First-principles data

## trigonal AlInN2 (P3m1, No. 156)
PBEsol+D3(BJ) results
remark: doubtful: it includes the strain energy of another functional's geometry
energy of mixing ΔE_mix (reference states: AlN and InN, both in space group P63mc): 107.6 meV per atom

## AlIn3N4 (P63mc)
DFT-PBEsol results
energy of mixing ΔE_mix (reference states: AlN and InN, both in space group P63mc): 22.91 meV per atom

## Al3InN4 (P63mc)
RPBE results
remark: doubtful: it includes the strain energy of another functional's geometry
energy of mixing ΔE_mix (reference states: AlN and InN, both in space group P63mc): 44.27 meV per atom